Computed values

Crystal  Symmetry  Case  Method  Result
PdPt2Ag  R-3m  -  r2SCAN  optical dielectric constant (real part, 633 nm) -14; imaginary dielectric function ε2(633 nm) 18
GdCuSb2  P4/nmm  121Sb Mössbauer spectrum  r2SCAN  average Mössbauer isomer shift (IS) referenced to InSb 0.19 mm/s
Ir2Al5  Cccm  -  r2SCAN  formation enthalpy -0.76 eV/atom
triclinic C15H14O5  No. 2  -  r2SCAN+rVV10  closest H–O contact distance 1.02 Å; closest C–H contact distance 1.08 Å; closest C–O contact distance 1.23 Å; shortest C–C distance 1.38 Å
rhombohedral GaPdSnSr  No. 160  -  r2SCAN  spectral position of the reflectivity minimum 450 nm; reflectivity at the dip wavelength 35 %
tetragonal Ag2AuF  No. 123  -  r2SCAN  unscreened free-electron (Drude) plasma energy 5.52 eV; minimum unscreened plasma energy over polarizations 2.86 eV; threshold photon energy ħω_ib for interband absorption 0.61 eV; percentage of solar radiation absorbed by an opaque slab 40 %; luminous transmittance of a 10 nm thick film 55 %; width of the photon-energy range with hyperbolic dispersion 1.30 eV
monoclinic Cl6HgRuTl  No. 5  -  r2SCAN+rVV10 shifted to the HSE06 gap  computed E_onset − Eg 0.02 eV; E_onset (direct absorption, α = 10/μm) 1.87 eV; direct optical absorption coefficient α at λ = 589 nm 6.7 per μm; ideal solar cell efficiency for a 0.5 μm thick absorber with direct absorption only 23.8 %
monoclinic Ca2IrMnO6  No. 12  -  r2SCAN+U  absolute local spin moment on Mn including SOC 3.01 Bohr magnetons; absolute local spin moment on Ir including SOC 0.52 Bohr magnetons; total spin moment M_spin with spin–orbit coupling (SOC) 2.15 μB per formula unit
triclinic BiF5Pb  No. 1  -  r2SCAN  formation enthalpy -2.56 eV/atom
tetragonal Ir4LiSb4Ta3  No. 121  -  r2SCAN  me* 0.50 mₑ
triclinic C14H15ClHg2I2N2OS  No. 2  -  r2SCAN+rVV10  E_hull 244 meV per atom; cohesive energy of the solid 4.42 eV/atom; ρ 3.22 g/cc; ΔEf with SOC -0.101 eV/atom
Sr4Tl2N  I41/amd  -  r2SCAN  ρλ product along the least favorable axis 197 ×10⁻¹⁶ Ω m²
tetragonal Al4Mn3Ni  No. 123  -  r2SCAN  normalized volume derivative of the magnetic moment, (V/M)(dM/dV) 1.26; bulk modulus B 103 GPa
cubic O6OsRb2Y  No. 225  -  HSE06  maximum absolute local magnetic moment on Os (atomic-sphere integration) 0.42 Bohr magnetons
orthorhombic CaRuZn  No. 74  -  r2SCAN  size of the Ru NMR quadrupolar coupling CQ 89.4 MHz; highest NQR transition frequency for Ru 26.4 MHz; electric field gradient Vzz at Zn -9.05 ×10²¹ V/m²; asymmetry parameter η of the Zn EFG tensor 0.57; size of the Zn NMR quadrupolar coupling CQ 26.7 MHz; highest NQR transition frequency for Zn 7.58 MHz
triclinic O8PtRbS2  No. 2  -  r2SCAN shifted to the HSE06 gap  refractive index at 589 nm for light polarized at 27° to a 2.53; refractive index for 589 nm light polarised at an angle of 28° to the b-axis 1.89; index of refraction at 589 nm for light polarized 13° from the c-axis 2.47
orthorhombic CuS2Sc  No. 62  -  r2SCAN  formation enthalpy -1.48 eV/atom
cubic HfIrMnRu  No. 216  -  r2SCAN  average volume per atom 15.6 Å³/atom
trigonal B2Be2CaFKO6  No. 163  -  r2SCAN shifted to the HSE06 gap  E_onset (direct absorption, α = 1/μm) 7.50 eV; computed E_onset − Eg 0.36 eV; E_onset (direct absorption, α = 10/μm) 8.39 eV; direct optical absorption coefficient α at λ = 589 nm 0.00 per μm; ideal solar cell efficiency for a 0.5 μm thick absorber with direct absorption only 0.0 %
monoclinic CGe2La2Ru2  No. 12  -  r2SCAN  La-5d N(EF) per eV per La atom 0.66; La-4f N(EF) per eV per La atom 0.079; Ru-4d N(EF) per eV per Ru atom 0.61; Ge-4s N(EF) per eV per Ge atom 0.028; Ge-4p N(EF) per eV per Ge atom 0.27; C-2p N(EF) per eV per C atom 0.17
Gd3AlS6  Cmc21  -  r2SCAN  electron mass parallel to the a-axis 0.84 mₑ; me*[010] 6.6 mₑ; effective mass of electrons along the crystallographic c axis 15 mₑ
orthorhombic HfSbTa2  No. 63  -  r2SCAN  interband imaginary permittivity ε″ at 0.5 eV 57; interband imaginary permittivity ε″ at 0.75 eV 45; interband imaginary permittivity ε″ at 1 eV 38; interband imaginary permittivity ε″ at 1.25 eV 31; interband imaginary permittivity ε″ at 1.5 eV 27; interband imaginary permittivity ε″ at 2 eV 19
Rh2AuGe4  R-3m  -  r2SCAN  formation enthalpy -0.23 eV/atom
tetragonal CuLaSi3  No. 107  -  r2SCAN  R at λ = 450 nm 60 %; R at λ = 550 nm 62 %; R at λ = 633 nm 62 %; R at λ = 650 nm 62 %